First-principles data

According to DFT-HSE06, Sb(TeO3)Cl (space group Pnma, No. 62) has a theoretical band gap of 4.48 eV.
According to HSE06+D3, ordered GaSe0.5S0.5 (space group R3m, No. 160) has a net magnetic moment of 0.00 μB per atom.
According to r2SCAN+rVV10, ScIn3P4 (space group P63mc, No. 186) has a density of 4.14 g/cm³, an energy above competing phases of 167 meV/atom and a cohesive energy of 3.82 eV/atom.
At the r2SCAN+rVV10 level, MgBe2P2 (space group P-3m1) shows a density of 2.44 g/cm³, an energy above competing phases of -89 meV/atom and a cohesive energy of 3.92 eV/atom.